Calculated properties

vacant Al site near the interface of SiO2 on both polar faces of Al0.25Ga0.75N, 3.1 Å into the Al0.25Ga0.75N from interface 1, the metal face, (0001), of Al0.25Ga0.75N against SiO2, site bonded to 4 N; HISS (remark: one site in one model; the same calculation in HSE06 missed its lab check); E_t − E_v (0/-1), Al0.25Ga0.75N: 1.73 eV